First-principles data

Mn-Co-Ir compound MnCoIr (#74) by r²SCAN (remark: not the ground state) -> N(E) within ~0.2 eV of E_F 0.812 states/eV per atom, degree of spin polarisation around E_F -24.21 %, largest single-site spin moment (m_max) 3.989 μ_B
AlCPW (#156) by r²SCAN -> N(E) within ~0.2 eV of E_F 0.514 states/eV per atom, average band velocity magnitude at E_F 5.966 10⁵ m/s
SnTaTe4 (tin tantalum telluride) (#187) by LDA -> N(E) within ~0.2 eV of E_F 0.847 states/eV per atom
Mo-Ni compound MoNi (#123), biaxially strained by +1.6% in the (001) plane by rSCAN -> N(E) within ~0.2 eV of E_F 0.936 states/eV per atom, average band velocity magnitude at E_F 4.140 10⁵ m/s
AgVP2 (silver vanadium phosphide) (#166) by TPSS (remark: doubtful) -> N(E) within ~0.2 eV of E_F 0.325 states/eV per atom
W2ReS6 (tungsten rhenium sulfide), sheet by BLYP -> N(E) within ~0.2 eV of E_F 0.388 states/eV per atom
PbSn (R-3m), +3% biaxial strain in the (10-10) plane by PBE -> N(E) within ~0.2 eV of E_F 0.555 states/eV per atom, average band velocity magnitude at E_F 12.31 10⁵ m/s, average in-plane stress (σ_xx + σ_yy)/2 (tensile > 0) 0.926 GPa
rock-salt HfN, biaxially strained by +1.5% in the (001) plane by LDA -> N(E) within ~0.2 eV of E_F 0.296 states/eV per atom, average band velocity magnitude at E_F 11.01 10⁵ m/s, strain energy per atom 11.21 meV atom⁻¹, average in-plane stress (σ_xx + σ_yy)/2 (tensile > 0) 10.31 GPa
AgCdInSb2 (silver cadmium indium antimonide) (#36), biaxially strained by +2% in the (001) plane by PBE -> N(E) within ~0.2 eV of E_F 0.400 states/eV per atom, strain energy per atom 4.592 meV atom⁻¹, average in-plane stress (σ_xx + σ_yy)/2 (tensile > 0) 1.323 GPa
TaMoS4 (tantalum molybdenum sulfide) (#187) by PBE -> N(E) within ~0.2 eV of E_F 0.390 states/eV per atom
SnCdS2 (tin cadmium sulfide) (#123) by LDA -> N(E) within ~0.2 eV of E_F 0.191 states/eV per atom, modulus of rigidity (Hill average) 35.11 GPa, VRH Young's modulus 91.33 GPa, stiffness matrix element C11 120.4 GPa, stiffness matrix element C12 78.88 GPa, stiffness matrix element C13 29.88 GPa
WMo3C4 (tungsten molybdenum carbide) (#25), biaxially strained by +0.8% in the (001) plane by LDA -> N(E) within ~0.2 eV of E_F 0.208 states/eV per atom